First-principles data

Crystal, System, Functional, Remark, Result
low-density amorphous InGaZnO4 (5.24 g/cm³), "In atom (bonded to 5 O; 2.55 Å from the defect) at an O vacancy holding two H (charge +2; as one H on metal and a hydroxyl; the missing O was bonded to 2 Ga and 1 Zn; nearest metals Ga at 1.8 Å, Zn at 2.0 Å, Ga at 2.7 Å, Zn at 3.1 Å and Zn at 3.6 Å)", LAK on r2SCAN geometries, "such values missed their lab check, which had only other elements; a learned potential made the glass", C_Q (e²qQ/h) of ¹¹⁵In 270 MHz
amorphous In-Ga-Zn oxide (In:Ga:Zn = 5:1:6), "In atom (bonded to 6 O; to 5 O without the defect; 3.07 Å from the defect) at interstitial H (charge -1; as a hydroxyl; nearest metals Zn at 2.1 Å, In at 2.4 Å, Zn at 2.5 Å, Zn at 2.6 Å and Zn at 2.9 Å)", r2SCAN, "such values missed their lab check, which had only other elements; a learned potential made the glass; the structure isn't a minimum in HSE06; it may ionize in a larger cell; metals trap two of the electrons, and in HSE06 such forms are almost never as stable as charge +1; includes a lasting rearrangement of the glass", C_Q (e²qQ/h) of ¹¹⁵In 108 MHz; asymmetry parameter η of the electric field gradient tensor 0.85
amorphous In-Zn-O with In:Zn = 1:2, "In atom (bonded to 6 O; 3.81 Å from the defect) at an O vacancy holding one H (charge +1; as H on metal; the missing O was bonded to 4 In; nearest metals In at 1.9 Å, In at 2.2 Å, In at 2.5 Å, Zn at 2.9 Å and In at 2.9 Å)", r2SCAN, "such values missed their lab check, which had only other elements; a learned potential made the glass", C_Q (e²qQ/h) of ¹¹⁵In 317 MHz; asymmetry parameter η of the electric field gradient tensor 0.59
"In-Ga-Zn oxide (amorphous, 2:1:1 metal atomic ratio)", "In atom (with a share of the trapped electrons; neighbours O at 2.14, 2.20, 2.26, 2.26 and 2.40 Å; nearest metal Zn at 2.85 Å; 2.25 Å from the defect) at an O vacancy (charge 0; the missing O was bonded to 2 In, 1 Ga and 1 Zn; nearest metals Zn at 1.4 Å, In at 2.3 Å, In at 2.4 Å, Ga at 2.4 Å and Zn at 3.5 Å)", LAK on r2SCAN geometries, "such values missed their lab check, which had only other elements; a learned potential made the glass; it may ionize in a larger cell", C_Q (e²qQ/h) of ¹¹⁵In -244 MHz; asymmetry parameter η of the electric field gradient tensor 0.59
amorphous In-Ga oxide (In:Ga = 1:5), "In atom (bonded to 6 O; 3.45 Å from the defect) at interstitial H (charge -1; as H on metal; nearest metals Ga at 1.5 Å, Ga at 2.8 Å, Ga at 3.1 Å, Ga at 3.3 Å and In at 3.4 Å)", HSE06 on r2SCAN geometries, "such values missed their lab check, which had only other elements; a learned potential made the glass; usually not the lowest form at this charge", C_Q (e²qQ/h) of ¹¹⁵In -226 MHz
"In-Ga-Zn oxide (amorphous, 10:1:1 metal atomic ratio)", "In atom (bonded to 5 O; 3.13 Å from the defect) at an O vacancy (charge 0; the missing O was bonded to 2 In and 1 Ga; nearest metals Ga at 1.8 Å, In at 2.1 Å, In at 2.6 Å, In at 3.1 Å and In at 3.2 Å)", HSE06 on r2SCAN geometries, "such values missed their lab check, which had only other elements; a learned potential made the glass; it may ionize in a larger cell", C_Q (e²qQ/h) of ¹¹⁵In -99 MHz
amorphous In-Ga oxide (In:Ga = 3:1), "In atom (bonded to 6 O; 3.50 Å from the defect) (the lower in coupling of 2 such) at an O vacancy holding two H (charge +2; as one H on metal and a hydroxyl; the missing O was bonded to 1 In and 2 Ga; nearest metals Ga at 1.7 Å, Ga at 2.2 Å, In at 2.4 Å, In at 3.2 Å and Ga at 3.4 Å)", LAK on r2SCAN geometries, "such values missed their lab check, which had only other elements; a learned potential made the glass; includes a lasting rearrangement of the glass", C_Q (e²qQ/h) of ¹¹⁵In 240 MHz
"In-Ga-Zn oxide (amorphous, 3:1:2 metal atomic ratio)", "In atom (bonded to 4 O and 1 H; to 5 O without the defect; 1.87 Å from the defect) at an O vacancy holding one H (charge -1; as H on metal; the missing O was bonded to 4 In; nearest metals In at 1.9 Å, In at 2.0 Å, In at 2.3 Å, In at 2.3 Å and Ga at 3.5 Å)", LAK on r2SCAN geometries, "such values missed their lab check, which had only other elements; a learned potential made the glass; metals trap two of the electrons, and in HSE06 such forms are almost never as stable as charge +1", C_Q (e²qQ/h) of ¹¹⁵In -87 MHz